Simulation summary

* monoclinic CuLi₂SbS₄ [Pc], (001) plane strained biaxially by +2%: HSE06 hybrid DFT calculated minimum vertical band gap 2.040 eV, median optical excitation energy 6.557 eV
* monoclinic Ga₂In₃As₂Sb₃ [Cm], in the In₃Al₂As₂Sb₃ lattice: HSE06 hybrid DFT calculated minimum vertical band gap 0.172 eV
* tetragonal SiH₈ [I4̄m2], at p = 0.5 GPa: vdW-DF-C09 calculated minimum vertical band gap 6.786 eV
* monoclinic C₂H₆N₄Se₂ [P2₁/c], (001) plane strained biaxially by +1.5%: DD-RSH-CAM calculated minimum vertical band gap 3.011 eV